First-principles data

diamond cubic silicon, Al–Fe complex (Al_{Si}–Feᵢ), charge 0, spin 3/2, about Cs symmetry, nucleus: Si with 4 Si at 2.32 to 2.39 Å and 1 Fe at 2.50 Å, 2.5 Å from the atom with the most spin by PBEsol on HSE06 geometries → net unpaired spin inside the atomic Voronoi polyhedron 0.044 electrons
sapphire (aluminium oxide), C substituting for O (C_{O}), charge -2, C1 symmetry, local vibrational mode: the 2nd highest of 2 by r²SCAN (remark: its lab check passed, but had no case like this; may lie within the host's longitudinal optical band) → harmonic vibrational frequency shift on substituting ¹³C for the defect's ¹²C -22.5 1/cm
(111) intrinsic stacking fault in a zinc-blende Cd₀.₇₅Mg₀.₂₅Te random alloy, before any segregation by r²SCAN (remark: this method missed its lab check) → stacking fault energy (SFE) 6.2 mJ/m²
tetragonal (P42/nmc) ZrO2 with Gd on 12.5% of the cation sites, Ce on 6.25% of the cation sites and compensating vacancies on 3.12% of the O sites, stress-free, one quasi-random Zr26Gd4Ce2O62 cell by r2SCAN+rVV10 → CN_eff(Gd) 7.5, mean bond length of gadolinium atoms 2.347 Å, CN_eff(Zr) 6.7, mean bond length of zirconium atoms 2.155 Å, CN_eff(Ce) 7.7, mean bond length of cerium atoms 2.310 Å
gas-phase reaction TaF5(CO) → TaF5 + CO by a collision-limit estimate on CCSD(T)//PBE0-D3(BJ) (remark: not checked against measurements; at the collision or kT/h limit) → maximum possible log10 k∞ at 200 °C, k∞ in s⁻¹ 13.0
bare C54-TiSi2(001), reaction Ru(dmpd)2 → C14H21Ru* + H* (by C-H scission; Ru(dmpd)2 = bis(2,4-dimethylpentadienyl)ruthenium), 1.57 nm² cell by rev-vdW-DF2//r2SCAN+rVV10 (remark: r2SCAN+rVV10 missed its lab check on barriers; a higher saddle may lie on the way; crowded by its periodic images; includes a rearrangement of the surface; other bonds change too; the adsorbed molecule has a nearly broken bond; the slab has a lower form) → energy barrier with respect to the adsorbed state 1.16 eV
zincblende Si₀.₅Ge₀.₅ in F-43m, No. 216, B–vacancy complex (B_{Ge}–Va_{Si}), ordered compound, not a random alloy, M_tot(q = -1) = 2 μB, M_tot(q = -2) = 1 μB by r²SCAN (remark: the spin is unsure; the pair isn't bound at some charges) → configuration coordinate displacement ΔQ for the -1/-2 transition 2.40 amu^½ Å, largest single-atom relaxation between charge states -1 and -2 0.13 Å
reaction Ru(PhEt)(chd)* → Ru(chd)* + PhEt* on Ru(0001) precovered with 0.6 PhEt per nm², 1.59 nm² cell, PhEt: ethylbenzene, chd: 1,3-cyclohexadiene by harmonic transition-state theory on optB88-vdW//rev-vdW-DF2 (remark: the same calculation in rev-vdW-DF2 missed its lab check on clean surfaces' barriers; any barrier to entering the layer is left out; DFT didn't follow the whole path; may be too fast, as any rise to the separated fragments isn't counted) → log10 of the probability of reaction per impinging gas molecule at 300 °C, provided the layer does not block it 0.0
amorphous mixed oxide of indium, gallium and zinc in the atomic proportions 2:1:2, Zn atom (bonded to 4 O at 1.94 to 2.05 Å), quenched sample no. 4, free of defects by HSE06 on r2SCAN geometries (remark: such values missed their lab check; a learned potential made the glass) → nuclear quadrupole coupling constant C_Q of ⁶⁷Zn 14.7 MHz
hydrogenated amorphous silicon nitride (SiN:H) with 20% H (modelled as Si44N62H26), one Kr atom, at one cell's lowest site, centred 0.73 Å from the nearest atom of the undisturbed glass, closest contact Kr to H 2.29 Å by r2SCAN on r2SCAN+rVV10 geometries (remark: not checked against measurements; the glass is a bond-switching model) → E_sol (vs. free gas, < 0 if bound) 0.79 eV
technetium–tellurium neutral-atom pair in isolation, lowest-energy state found, with respect to the isolated atoms by scalar-relativistic CCSD(T) (remark: not checked against measurements) → pair potential V(r) at r = 0.35 Å 8632.7 eV, pair potential V(r) at r = 0.4 Å 5942.4 eV, pair potential V(r) at r = 0.45 Å 4281.6 eV, pair potential V(r) at r = 0.5 Å 3186.7 eV, pair potential V(r) at r = 0.6 Å 1828.8 eV, pair potential V(r) at r = 0.7 Å 1053.9 eV
non-crystalline Si₃N₄ with 4.3 surface NH₂ and 4.3 surface NH per square nanometer, trimethylamine adsorbed, 1.16 nm² of surface per supercell by HSE06-D3(BJ)//r2SCAN+rVV10 (remark: not checked against measurements; one patch of a glass that a learned potential made; the slab has a lower form) → adsorption energy of the intact molecule, negative when bound -0.62 eV
adsorbate-free Rh(111), C atom (bonded to 2 O and C) of intact adsorbed EtCOOH, coverage 1.01 × 10¹⁴ cm⁻² by r2SCAN ΔSCF on r2SCAN+rVV10 geometries (remark: not checked against measurements) → ΔBE (C 1s, adsorbate-free surface WF added) vs. C bonded to 2 O and C in EtCOOH gas -2.21 eV, initial-state part of the C 1s shift (relative to C bonded to 2 O and C in gaseous EtCOOH, after adding the adsorbate-free surface's work function) 1.59 eV, final-state (screening) part of the C 1s shift (relative to C bonded to 2 O and C in gaseous EtCOOH, after adding the adsorbate-free surface's work function) -3.80 eV
bilayer of a-Al₂O₃ on top of a-InGaZnO₄, O atom (bonded to 1 H at 0.99 Å, 2 Zn at 2.03 to 2.06 Å and 1 In at 2.23 Å; bonded to the added H; 3.0 Å into the amorphous InGaZnO4 from the interface) at interstitial H (charge +1; 2.2 Å into the amorphous InGaZnO4 from the interface) in a stack by r2SCAN ΔSCF on HSE06 geometries (remark: atoms' shifts narrowly missed their lab check; one small model of the interface; includes a wider rearrangement of the stack) → O 1s binding energy shift with respect to the same atom without the defect 1.46 eV
aluminum–antimony neutral-atom pair in isolation, lowest-energy electronic solution found, head-on encounter, energy as ECM by scalar-relativistic ωB97M-V (remark: not checked against measurements; the basis may hold a barely bound electron too tightly) → r_min at 3000 eV 0.3647 Å
non-crystalline InGaZnO₄ formed by cooling at 3 kelvin per picosecond, Ga atom (bonded to 4 O at 1.80 to 1.90 Å), quenched sample no. 7, free of defects by r²SCAN (remark: such values missed their lab check; a learned potential made the glass) → ⁷¹Ga quadrupole coupling C_Q (eQV_zz/h) 18.1 MHz, EFG asymmetry parameter η 0.27